## amorphous InGaZnO4 of low density (4.75 g/cm³), O atom (bonded to 1 In and 2 Ga; 3.68 Å from the defect) at interstitial H (charge +1; as a hydroxyl; nearest metals Zn at 2.4 Å, Ga at 2.5 Å, Zn at 2.7 Å, Zn at 3.3 Å and Zn at 3.3 Å)
DFT-r2SCAN results
remark: such values missed their lab check; a learned potential made the glass; includes a lasting rearrangement of the glass
quadrupole coupling C_Q of ¹⁷O: 6.14 MHz
field-gradient asymmetry η: 0.34